Cu [Fm3̄m, cubic], interstitial N paired with F substituting for Cu, 3.46 Å pair in a 108-site cell, 1 host atom common to both first shells, N–Cu coordination number 6 by r²SCAN -> change in the relaxation volume on pairing 0.5 Å³, largest displacement of a host atom 0.20 Å, Bader charge of F -0.76 e, shortest F-Cu distance 2.17 Å, displacement of F off the lattice site 0.60 Å, Bader charge of N -1.21 e